hydrogenated amorphous carbon (a-C:H) with 36% H (modelled as C96H54), one Kr atom by r2SCAN on r2SCAN+rVV10 geometries (remark: not checked against measurements; the glass is a bond-switching model) => barrier to permeation (highest point of the easiest path through the glass, relative to the free gas, median over 5 cells) 3.16 eV, barrier to diffusion (highest point of the easiest path through the glass, relative to the lowest site, median over 5 cells) 2.79 eV
Ce-doped m-ZrO2 (P21/c), 6.25 cat% Ce, clamped to the polar phase's (001) plane at +2% biaxial strain, in its own lowest orientation, one quasi-random Zr30Ce2O64 cell by r2SCAN+rVV10 (remark: not checked against measurements) => mean static permittivity (at fixed strain) 20.4, static permittivity normal to the film (at fixed strain, with its long axis in the film's plane and its twofold axis in the film's plane) 23.0, mean optical permittivity 4.96, lowest principal static permittivity (at fixed strain) 17.4, middle principal static permittivity (at fixed strain) 20.8, highest principal static permittivity (at fixed strain) 23.0
monoclinic HfO2 [P21/c], As on Hf's site, charge -1, no free-carrier scattering, averaged over directions by r2SCAN + T-matrix and Boltzmann transport (remark: this method missed its lab check on dopants that give free carriers; the defect's scattering is probably a little low; the host's anharmonic force constants fit less well than usual) => lattice thermal conductivity at 300 K (1e17 defects/cm³) 13.0 W/(m K), lattice thermal conductivity at 300 K (1e18 defects/cm³) 13.0 W/(m K), lattice thermal conductivity at 300 K (1e19 defects/cm³) 12.9 W/(m K), lattice thermal conductivity at 300 K (1e20 defects/cm³) 11.7 W/(m K), lattice thermal conductivity at 300 K (1e21 defects/cm³) 7.37 W/(m K)
substitutional nitrogen impurity (N_O) in low-density (5.24 g cm⁻³) amorphous InGaZnO4, at an O site originally bonded to Ga at 1.82 Å, Zn at 1.90 Å, In at 2.11 Å, Fermi level at the conduction band minimum, against ½N2 and ½O2 by DD-PBE0 (remark: a learned potential made the glass; not checked against measurements, and a related check on crystals missed; one site in one model) => formation energy (charge +1) 6.82 eV